Computed values

With r2SCAN-D4//ωB97X-D3(BJ), we obtain for the gas-phase reaction Hf(CH3O)(MeCp)2(CH3) + cyclo[OSiH2OSiH2OSiH2] → Hf(OSiH2OSiH2OSiH2OCH3)(MeCp)2(CH3) (second reactant: a molecular model of a siloxane ring of three Si; surface modeled: silica) (remark: not checked against measurements) an activation enthalpy at 298 K relative to the separated reactants on the singlet surface of 8.4 kJ/mol.

Calculations on Si-Si oxidation in the Si(SiH3)2(OH)-SiH3 silicon cluster model by H2O2(aq) (4 further explicit waters, etchant at 1 mol/L, multistep oxidation) with ωB97M-V/C-PCM//B3LYP-D4 (remark: this method missed its lab check) yield a ΔG‡ at 25 °C (maximum rise in G from the reactants or any prior minimum) of 96.7 kJ/mol and a log10 of the Eyring rate constant per bond (s⁻¹) at 25 °C and 1 M etchant of -4.2.

Calculations on the aqueous oxidation of the Si-H bond of SiF3-H by H2O2 with F⁻ (3 further explicit waters, etchant at 1 mol/L, its parts already together, multistep oxidation) with ωB97M-V/SMD//B3LYP-D4 (remark: this method missed its lab check) yield a maximum Gibbs energy rise from the reactants or any on- or off-path minimum to a later transition state at 25 °C of 75.4 kJ/mol and a log10(k_Eyring/s⁻¹) per bond at 25 °C with 1 mol/L pre-associated etchant of -0.4.

Calculations on a Si atom (bonded to 4 O at 1.58 to 1.65 Å; 3.1 Å from the defect's centre; 6.1 Å into the amorphous SiO2 from the other interface) at an O vacancy (charge +2; 4.8 Å into the amorphous SiO2 from the interface) in a stack of amorphous Al2O3 on amorphous SiO2 with hybrid DFT (HSE06) (remark: one small model of the interface; atoms move off their sites) yield a ground-state Si partial charge from intrinsic atomic orbitals of 1.85 e.

With rev-vdW-DF2, we obtain for the reaction O2* → 2 O* on Ir(111) precovered with 7.8 Cl per nm² (1.03 nm² cell) (remark: the layer rearranges into a higher form than its reference, and a lower one may exist; the search may have missed a lower arrangement of the layer) an O–O distance at the transition state (breaking bond) of 1.71 Å, a TS imaginary mode frequency with a frozen slab (absolute value) of 370 cm-1, a net Bader charge on the adsorbate in the activated complex of -0.84 e and a ZPE correction to the forward barrier of -0.03 eV.

Calculations on the second transition state in the aqueous cleavage of the Si-N bond of Si(OSi(OH)3)(OH)2-NHSiH3 (a cluster model of nitride with silica on it) by F⁻ with NH4⁺ (3 further explicit waters, etchant at 1 mol/L, its parts already together, associative path; at this point: H transfer) with ωB97M-V/SMD//B3LYP-D4 yield a Wiberg index of the scissile Si–N bond to the leaving group of 0.56, an IAO charge on the central Si atom of 1.90 e and an IAO charge on the leaving N of -1.03 e.

Calculations on the reaction Ba* + 2 F* + PMe3(g) → Ba vacancy + BaF2(PMe3)(g) at a top Ba atom (originally bonded to 7 F) on (111) BaF2 surface (1.48 nm² cell) with rev-vdW-DF2//r2SCAN+rVV10 (remark: not checked against measurements) yield an overall ΔE per removed atom of 4.92 eV.

Calculations on Ni(CH2CHCH2)2* dissociation to Ni(CH2CHCH2)(CH2CHCH)* and H* on the Al/Ni-terminated NiAl(110) surface at a preadsorbed CH3 coverage of 6.4 nm⁻² (0.94 nm² cell) with r2SCAN+rVV10//rev-vdW-DF2 (remark: the same calculation in rev-vdW-DF2 missed its lab check on clean surfaces' barriers; the barrier may be far too high, as the path may not begin at the reactant's lowest pose; it binds differently on the clean surface) yield a transition-state energy relative to that on the clean surface, both referenced to the gas phase of 1.05 eV.

Calculations on an O atom (bonded to 2 Ga and 1 Zn; 2.87 Å from the defect) at an O vacancy with one H 3.4 Å away (charge +1; as H on metal; the missing O was bonded to 2 Ga and 1 Zn; the metals nearest to the vacant site are Ga at 1.7 Å, Ga at 2.0 Å, Zn at 2.1 Å, Ga at 3.3 Å and Zn at 3.4 Å) in a-Ga-Zn-O (cation ratio Ga:Zn = 2:1) with HSE06 on r2SCAN geometries (remark: such values missed their lab check; a learned potential made the glass) yield a nuclear quadrupole coupling constant C_Q of ¹⁷O of 5.57 MHz.

Calculations on a N self-interstitial paired with Fe on the Ga site in Ga1 N1 (charge 0, spin 2, about Cs symmetry, nucleus: Ga with 4 N at 1.94 to 1.96 Å, 3.16 Å from the atom with the most spin, mean of 2 alike) with r2SCAN on HSE06 geometries yield a ⁶⁹Ga quadrupole coupling constant of -4.50 MHz and a ∫(ρ↑ − ρ↓) dV over the atom's Voronoi cell of 0.010 electrons.

With hybrid DFT (HSE06), we obtain for Sr on Hf's site next to Ti on Hf's site in HfO2 (space group Pca21) (in its lowest form at each charge) (remark: the pair may not be bound; not checked against measurements) a relaxation volume ΔV_rel of the -4 charge state, Fermi energy at the valence band edge of 19.7 Å3 and a V_rel (q = -4, E_F = CBM) of 14.1 Å3.

With hybrid DFT (HSE06), we obtain for the B interstitial in α-quartz SiO2 (net spin 1 μB at charge 0 and 0 μB at charge -1, in a metastable form at charge 0) (remark: one charge is never the lowest (negative U)) a (0/-) level relative to the valence band maximum of 4.33 eV and a (0/-) level's depth below the conduction band minimum of 3.49 eV.

Calculations on the etch step NF3(g) → F (on 1 C) + NF2 (near the surface, with no covalent bond to it) (NF3 breaking its N-F bond) on bare C(100) (2×1) diamond surface with symmetric, unbuckled dimers (1.01 nm² cell) with HSE06-D3(BJ)//r2SCAN+rVV10 (remark: not checked against measurements; a structure isn't fully relaxed; r2SCAN+rVV10's magnetism here may be an artefact) yield an energy barrier for the reverse reaction of 2.58 eV.

With HSE06 on r2SCAN geometries, we obtain for an In atom (neighbours O at 2.08, 2.08, 2.14, 2.18 and 2.29 Å; nearest metal In at 3.11 Å; 3.27 Å from the defect) at an O vacancy with one H 3.2 Å away (charge 0; as H on metal; the missing O was bonded to 4 In; the metals nearest to the vacant site are In at 1.9 Å, In at 2.0 Å, In at 2.4 Å, In at 3.8 Å and In at 3.8 Å) in a-In-Ga-O (cation ratio In:Ga = 3:1) (remark: a learned potential made the glass; it may ionize in a larger cell; this form is never the stable one in HSE06) a s-orbital spin population in the atom's PAW sphere of 0.006 electrons, an α minus β p-electron population in the atom's PAW sphere of 0.004 electrons and an atomic d spin population ρ_d within the PAW radius of 0.001 electrons.

With HSE06 at r2SCAN's lattice, we obtain for Si on the Zr site paired with Hf on the Zr site in monoclinic ZrO2 (space group P2_1/c, No. 14) (charge 0, C1 symmetry, local vibrational mode: the 3rd highest of 3) (remark: its lab check passed, but had no case like this; the structure may be metastable in r2SCAN; may lie within the host's longitudinal optical band) a harmonic vibrational wavenumber of 852 cm-1.

With rev-vdW-DF2, we obtain for the reaction CH3NH* → CH3N* + H* on Al/Ru-terminated RuAl(110) (remark: not checked against measurements) a reaction energy at infinite separation of the adsorbed species of -0.77 eV.

With optB88-vdW//rev-vdW-DF2, we obtain for the elementary step Al(CH3)Cl* + * → Al(CH3)* + Cl* on Ni2Al3(10-11) with Al termination (remark: the same calculation in rev-vdW-DF2 missed its lab check) a reaction barrier measured from the adsorbed reactant of 0.04 eV.

Calculations on a Si dangling bond (backed by three Si, a centre of the Pb family) near the interface of SiO2 on fully strained Si0.75Ge0.25(110) (a_∥ = a_Si) (0.9 Å into the Si0.75Ge0.25 from interface 1, total charge -1, reaction: Si-H + H in a bond of the channel → bare Si + H2) with r2SCAN + transition-state theory with a kT/h prefactor (remark: one path at one site in one model; the bonds that change differ from those named; the same calculation in HSE06 missed its lab check) yield an order of magnitude, log10(k/s⁻¹), of the forward rate with zero-point vibrational energy correction at 125 °C of 6.0, an order of magnitude, log10(k/s⁻¹), of the forward rate with zero-point vibrational energy correction at 400 °C of 9.0, a log10 of the reverse-reaction rate per second with zero-point vibrational energy correction, 125 °C of 2.5 and a log10 of the reverse-reaction rate per second with zero-point vibrational energy correction, 400 °C of 7.0.

With rev-vdW-DF2, we obtain for N2 adsorbed on Mo(110) precovered with 10.7 CO per nm² (1.12 nm² cell) (remark: the layer rearranges into a higher form than its reference, and a lower one may exist) a sum of net atomic Bader charges over the adsorbate of -1.23 e, a ΔWF on adsorption of -0.02 eV and a maximum harmonic vibrational wavenumber of the adsorbate of 1195 cm-1.

Calculations on Zn on the Sn site in rutile SnO2 (space group P4_2/mnm, No. 136) (charge +2, spin 2, about C2v symmetry, nucleus: Sn with 6 O at 2.06 to 2.10 Å, 4.24 Å from the atom with the most spin, mean of 4 alike) with r2SCAN on HSE06 geometries (remark: a lower, rearranged state exists) yield a ∫(ρ↑ − ρ↓) dV over the atom's Voronoi cell of -0.001 electrons.

Calculations on an S atom (in a molecule with no bond to the surface; bonded to 3 O and C; accepting an H bond from O) of intact adsorbed MeSO3H on Si(100)-(2×1), with one OH and one H on each dimer, and every OH on the same side of the row (coverage 0.85 per nm²) with r2SCAN on r2SCAN+rVV10 geometries (remark: the surface is metastable, as it has a lower form; at best metastable, as a reacted form is lower) yield a ground-state QTAIM charge of S of 3.19 e, a final-state partial charge on S from Bader analysis, including the charge of the core hole of 2.32 e and an extra electrons in the adsorbate's Bader volumes with the core hole relative to the ground state (overestimate of charge transfer) of 0.12.

With HSE06 on r2SCAN geometries, we obtain for an O atom (bonded to 1 In and 2 Zn; 2.72 Å from the defect) at an O vacancy with one H 4.1 Å away (charge +1; as H on metal; the missing O was bonded to 2 Ga and 1 Zn; the metals nearest to the vacant site are Zn at 2.0 Å, Ga at 2.5 Å, Ga at 3.3 Å, In at 3.6 Å and In at 3.7 Å) in a-InGaZnO4 at a low density of 4.75 g/cm³ (remark: such values missed their lab check; a learned potential made the glass; includes a lasting rearrangement of the glass) a nuclear quadrupole coupling constant C_Q of ¹⁷O of 5.69 MHz.

Calculations on the reaction RuF* → Ru* + F* on Ru/Si-terminated CsCl-type RuSi(110) precovered with 4.1 F per nm² (0.97 nm² cell) with optB88-vdW//rev-vdW-DF2 (remark: the same calculation in rev-vdW-DF2 missed its lab check on clean surfaces' barriers; the surface itself rearranges) yield a reaction barrier measured from the adsorbed reactant of 0.84 eV, a reverse activation energy relative to the separately adsorbed products of 0.75 eV and a transition-state energy relative to that on the clean surface, both referenced to the gas phase of -0.02 eV.

Calculations on an ordered monolayer of the alcohol C12H26O (R-OH → RO* + ½ H2, R = dodecyl) on pristine (110) facet of Ta (4.35 molecules per nm², 1 per cell) with rev-vdW-DF2 yield a number of tail bonds in the gauche conformation of 0 per cell, a mean count of surface attachment bonds of 3 per molecule and an average O–Ta bond length (molecule–surface) of 2.22 Å.

Calculations on InAlP2 (P-4m2) with 3.12% of the P sites occupied by Se (6.8×10²⁰ cm⁻³) (ordered alloy, periodic array of neutral dopants, at the undoped r2SCAN lattice, no spin-orbit coupling) with DFT (r2SCAN) (remark: the same calculation in HSE06 missed its lab check) yield an optical mass m_opt of the unperturbed host bands filled to the same electron concentration of 0.429 m_e and an unscreened ħω_p (undoped host, rigid bands, same electron concentration) of 1.48 eV.

With hybrid DFT (HSE06), we obtain for a Si vacancy near the interface of pseudomorphic Si on Si0.75Ge0.25(001) (7.6 Å into the Si0.75Ge0.25 from interface 1, at a site bonded to 1 Ge + 3 Si, Fermi level at the VBM of Si0.75Ge0.25, against Si) (remark: one site in one model; a broken-symmetry spin state; not checked against measurements) a formation energy, charge state 0 of 3.96 eV.

With r2SCAN on HSE06 geometries, we obtain for Ga on the In site paired with Ga on the In site in cubic In2O3 (charge +1, spin 1/2, on the In site with 6 O at a mean 2.18 Å and the In site with 6 O at a mean 2.19 Å, about C1 symmetry, nucleus: Ga with 5 O at 1.90 to 2.06 Å, part of the defect, 2.75 Å from the atom with the most spin) (remark: the isotropic part lacks core polarization; in a test radical the isotropic part was over 25% off the all-electron value) a gallium-69 contact hyperfine constant of -34.1 MHz and an anisotropic part (A∥ − a_iso)/2 of the ⁶⁹Ga hyperfine interaction of -0.64 MHz.

Calculations on the H interstitial paired with an As vacancy defect in CuAu-I ordered InGaAs2 (space group P-4m2, No. 115) (In and Ga in alternate (001) planes (the real alloy is mostly random), charge +2, C2v symmetry, atom: the defect's H, with 2 In as neighbours) with DFT (r2SCAN) (remark: the structure may be metastable in r2SCAN) yield a largest wavenumber from the one-atom partial Hessian (rest of the lattice frozen) of 945 cm-1, an Einstein wavenumber along the intermediate principal axis (all other atoms fixed) of 679 cm-1 and an Einstein wavenumber along the softest principal axis (all other atoms fixed) of 555 cm-1.

With hybrid DFT (HSE06), we obtain for the H interstitial paired with La on the Zr site in O4 Si1 Zr1 (space group I4_1/amd, No. 141) (in its lowest form at each charge) (remark: the pair may not be bound; not checked against measurements) a lowest diagonal component of the elastic dipole tensor in its principal axes, for charge state -2 and a Fermi level at the valence band edge (positive if it swells the crystal) of 26.2 eV, an intermediate principal double-force moment of the defect (elastic dipole, positive = expansive), charge -2, Fermi level at the top of the valence band of 29.1 eV and a largest eigenvalue of the defect force-dipole tensor at charge -2, with the Fermi level at the valence band edge (positive when the defect expands the lattice) of 33.3 eV.

With r2SCAN with semicore states, we obtain for a Ga atom (bonded to 5 O at 1.85 to 2.14 Å) in a-InGaZnO (In:Ga:Zn = 1:2:1) (defect-free, quenched sample 7) (remark: such values missed their lab check; a learned potential made the glass) a gallium-71 quadrupolar coupling C_Q of -24.8 MHz.

With LAK on r2SCAN geometries, we obtain for an O atom (bonded to 3 In and 1 Zn; 3.11 Å from the defect) at an O vacancy (charge 0; the missing O was bonded to 3 In; nearest metals In at 1.6 Å, In at 1.9 Å, In at 2.1 Å, In at 3.6 Å and In at 3.6 Å) in a-In-Zn-O (cation ratio In:Zn = 5:1) (remark: such values missed their lab check; a learned potential made the glass; the sign means little, as η is near 1) a nuclear quadrupole coupling constant C_Q of ¹⁷O of 2.22 MHz.

With optB88-vdW//rev-vdW-DF2, we obtain for Al(Me-amd)I2 adsorbed on Al/Sc-terminated Al3Sc(111) (Me-amd: N,N'-dimethylacetamidinate) (remark: the same calculation in rev-vdW-DF2 missed its lab check on binding energies; an adsorbate has partly split; some starts fell apart, so it may be short-lived) a ΔG of adsorption at 400 °C and a pressure of 10 Pa, harmonic adsorbate model of 0.00 eV.